Calculations on Mg2ZrSiO6 (R3) with r2SCAN meta-GGA yield a G_Hill of 117.4 GPa, an E_VRH of 296.7 GPa, an elastic stiffness constant C11 of 380.0 GPa, an elastic stiffness constant C12 of 139.3 GPa and an elastic stiffness constant C13 of 125.0 GPa.
With PET-MAD-S 1.6 (machine-learned potential), we obtain for CsHgInF6 (P312) a G_Hill of 7.32 GPa, an E_VRH of 20.13 GPa, an elastic stiffness constant C11 of 48.78 GPa, an elastic stiffness constant C12 of 37.46 GPa, an elastic stiffness constant C13 of 17.71 GPa and an elastic stiffness constant C33 of 25.36 GPa.
With MACE-MPA-0 (machine-learned potential), we obtain for BaSn3O4 (P-62c) a G_Hill of 18.64 GPa, an E_VRH of 48.44 GPa, an elastic stiffness constant C11 of 51.61 GPa, an elastic stiffness constant C12 of 34.76 GPa, an elastic stiffness constant C13 of 22.00 GPa and an elastic stiffness constant C33 of 111.2 GPa.
With PET-OMAD-S (machine-learned potential), we obtain for Mg10N4SeS3 (P1) a G_Hill of 44.73 GPa, an E_VRH of 114.5 GPa, a Poisson's ratio (Hill) of 0.280, a polycrystalline longitudinal elastic wave velocity vl of 7.101 km/s, a vt (polycrystal) of 3.925 km/s and an elastic-constant Debye temperature TD of 527.1 K.
With SevenNet-l3i5 (machine-learned potential), we obtain for ScFeCo (Imma) a G_Hill of 34.22 GPa, an E_VRH of 92.43 GPa, a Poisson's ratio (Hill) of 0.350, a polycrystalline longitudinal elastic wave velocity vl of 4.795 km/s, a vt (polycrystal) of 2.301 km/s and an elastic-constant Debye temperature TD of 322.1 K.
With SevenNet-l3i5 (machine-learned potential), we obtain for FeNi3Pt4 (I4/mmm) a G_Hill of 86.36 GPa, an E_VRH of 232.2 GPa, an elastic stiffness constant C11 of 380.0 GPa, an elastic stiffness constant C12 of 165.7 GPa, an elastic stiffness constant C13 of 209.9 GPa and an elastic stiffness constant C33 of 306.5 GPa.
With PET-OMat-S (machine-learned potential), we obtain for ZrScTi2Ni8In4 (I4/mmm) a G_Hill of 48.14 GPa, an E_VRH of 129.2 GPa, an elastic stiffness constant C11 of 171.4 GPa, an elastic stiffness constant C12 of 118.7 GPa, an elastic stiffness constant C13 of 117.7 GPa and an elastic stiffness constant C33 of 170.4 GPa.
With DFT (PBEsol), we obtain for AgSnSb (F-43m) a G_Hill of 12.66 GPa, an E_VRH of 35.78 GPa, an elastic stiffness constant C11 of 96.56 GPa, an elastic stiffness constant C12 of 53.90 GPa, an elastic stiffness constant C44 of 8.81 GPa and a Poisson's ratio (Hill) of 0.412.
With SevenNet-0 (machine-learned potential), we obtain for RhNiTi2Al4 (Imm2) (remark: doubtful: it relaxed to a cell whose proportions differ from the given one's by over 8%) a G_Hill of 29.71 GPa, an E_VRH of 83.31 GPa, a Poisson's ratio (Hill) of 0.402, a polycrystalline longitudinal elastic wave velocity vl of 5.900 km/s, a vt (polycrystal) of 2.387 km/s and an elastic-constant Debye temperature TD of 329.7 K.
Calculations on LaHg2Cd (Fm-3m) (using the LaHg2Tl cell parameters) with DFT-LDA yield a G_Hill of 15.47 GPa, an E_VRH of 42.55 GPa, an elastic stiffness constant C11 of 75.21 GPa, an elastic stiffness constant C12 of 48.01 GPa, an elastic stiffness constant C44 of 16.85 GPa and a Poisson's ratio (Hill) of 0.376.
With PET-OMat-S (machine-learned potential), we obtain for Ta4Os (I4/m) a G_Hill of 82.91 GPa, an E_VRH of 221.8 GPa, an elastic stiffness constant C11 of 322.3 GPa, an elastic stiffness constant C12 of 166.1 GPa, an elastic stiffness constant C13 of 183.7 GPa and an elastic stiffness constant C33 of 345.4 GPa.
Calculations on LaMoAl4 (Pmma) with PET-OMat-S (machine-learned potential) yield a G_Hill of 34.37 GPa, an E_VRH of 88.68 GPa, a Poisson's ratio (Hill) of 0.290, a polycrystalline longitudinal elastic wave velocity vl of 4.957 km/s, a vt (polycrystal) of 2.696 km/s and an elastic-constant Debye temperature TD of 329.5 K.
Calculations on AlB6As7 (R3) with r2SCAN meta-GGA yield a G_Hill of 109.6 GPa, an E_VRH of 255.1 GPa, an elastic stiffness constant C11 of 281.4 GPa, an elastic stiffness constant C12 of 52.48 GPa and an elastic stiffness constant C13 of 42.55 GPa.
Calculations on BaNiCu2 (R-3m) with PET-OMat-S (machine-learned potential) yield a G_Hill of 19.58 GPa, an E_VRH of 52.37 GPa, an elastic stiffness constant C11 of 119.2 GPa, an elastic stiffness constant C12 of 47.83 GPa, an elastic stiffness constant C13 of 23.06 GPa and an elastic stiffness constant C33 of 76.32 GPa.
Calculations on In3Ga2As5 (C2) with SevenNet-l3i5 (machine-learned potential) yield a G_Hill of 25.21 GPa, an E_VRH of 65.19 GPa, a Poisson's ratio (Hill) of 0.293, a Vickers hardness predicted by an empirical model of 3.807 GPa, a polycrystalline longitudinal elastic wave velocity vl of 4.053 km/s and a vt (polycrystal) of 2.195 km/s.
With SevenNet-0 (machine-learned potential), we obtain for Nb2Co2Al (Immm) a G_Hill of 33.99 GPa, an E_VRH of 96.10 GPa, a Poisson's ratio (Hill) of 0.414, a polycrystalline longitudinal elastic wave velocity vl of 5.566 km/s, a vt (polycrystal) of 2.137 km/s and an elastic-constant Debye temperature TD of 294.2 K.